Calculated properties

Formula	Space group	Case	Method	Remark	Result
Au$_{3}$Sn	I4/mmm	-	r2SCAN	doubtful: two programs disagree under PBEsol	density 15.43 g/cc
SrMgCdSi$_{2}$	P4$_{2}$/mmc	-	PBEsol	-	density 4.262 g/cc; mean distance to the closest neighbouring atom 2.719 angstrom; cell parameter a 4.437 angstrom; c-axis length 11.10 angstrom; average Cd-site bond length (4 nearest neighbors) 2.722 angstrom
GdAu$_{2}$Si$_{2}$	P4/nmm	-	PBEsol	-	density 10.95 g/cc; mean distance to the closest neighbouring atom 2.614 angstrom; cell parameter a 4.289 angstrom; c-axis length 10.02 angstrom; average Gd-site bond length (18 nearest neighbors) 3.338 angstrom
RbIBr6	R-3m	-	r2SCAN	-	density 3.698 g/cc; mean distance to the closest neighbouring atom 2.657 angstrom; cell parameter a 10.81 angstrom; c-axis length 9.214 angstrom; mean first-shell distance at the Br site 2.445 angstrom
Ag$_{7}$Pt$_{2}$	I4/mmm	-	r2SCAN	-	density 12.63 g/cc; mean distance to the closest neighbouring atom 2.846 angstrom; cell parameter a 2.853 angstrom; c-axis length 37.00 angstrom; average Pt-site bond length (12 nearest neighbors) 2.846 angstrom
Re$_{4}$Fe$_{2}$PtPd$_{3}$	P4mm	-	PBEsol	-	density 16.35 g/cc; mean distance to the closest neighbouring atom 2.594 angstrom; cell parameter a 3.189 angstrom; c-axis length 13.70 angstrom; mean first-shell distance at the Pd site 2.797 angstrom
Mg$_{5}$Hg$_{2}$Se$_{3}$Te$_{4}$	R3m	-	HSE06	-	density 4.865 g/cc; mean distance to the closest neighbouring atom 2.692 angstrom; cell parameter a 4.447 angstrom; c-axis length 75.94 angstrom; average Hg-site bond length (4 nearest neighbors) 2.779 angstrom
LiNbCoAl	P$\bar{4}$3m	-	r2SCAN	-	density 5.741 g/cc; mean distance to the closest neighbouring atom 2.547 angstrom; cell parameter a 5.990 angstrom
NaBiS$_{2}$	R3m	-	PBEsol	-	density 5.136 g/cc; mean distance to the closest neighbouring atom 2.841 angstrom; cell parameter a 3.976 angstrom; c-axis length 20.98 angstrom; average Na-site bond length (6 nearest neighbors) 2.956 angstrom
PtNi4	I4/mmm	spins alternating (100) planes	PBEsol	doubtful: a label or description may not fit the structure that was computed	density 12.50 g/cc; mean distance to the closest neighbouring atom 2.461 angstrom
Co$_{2}$RuNiCu$_{3}$	Fmm2	0% unlike-species pairs, I4mm ordering	PBEsol	-	density 9.846 g/cc; mean distance to the closest neighbouring atom 2.469 angstrom
Sn2Cd6Se6TeS	Imm2	-	r2SCAN	-	density 6.582 g/cc; mean distance to the closest neighbouring atom 2.829 angstrom; cell parameter a 8.173 angstrom; unit-cell parameter b 8.207 angstrom; c-axis length 11.62 angstrom; average Cd-site bond length (6 nearest neighbors) 2.883 angstrom
La$_{4}$Co$_{2}$Cu	R$\bar{3}$m	-	r2SCAN	-	density 7.048 g/cc; mean distance to the closest neighbouring atom 2.585 angstrom; cell parameter a 5.260 angstrom; c-axis length 21.74 angstrom; mean first-shell distance at the La site 3.307 angstrom
Mo$_{3}$Hg	Pm$\bar{3}$n	-	r2SCAN	-	density 12.38 g/cc; mean distance to the closest neighbouring atom 2.614 angstrom; cell parameter a 5.079 angstrom; average Hg-site bond length (12 nearest neighbors) 2.839 angstrom
CdZnTe$_{2}$	P3m1	-	HSE06	-	density 5.601 g/cc; mean distance to the closest neighbouring atom 2.723 angstrom; cell parameter a 4.475 angstrom; average Cd-site bond length (4 nearest neighbors) 2.806 angstrom
Au4AgGa	Cmmm	-	r2SCAN	-	density 15.54 g/cc; mean distance to the closest neighbouring atom 2.819 angstrom; cell parameter a 4.103 angstrom; unit-cell parameter b 11.97 angstrom; c-axis length 4.201 angstrom; average Ag-site bond length (12 nearest neighbors) 2.872 angstrom